According to r2SCAN+rVV10, Nb5SeO [Cmmm, orthorhombic] (remark: doubtful: it includes the strain energy of another functional's geometry) has a mixing energy relative to Nb5O2 and Nb5Se2 in the I4/mmm structure of 77.00 meV per atom.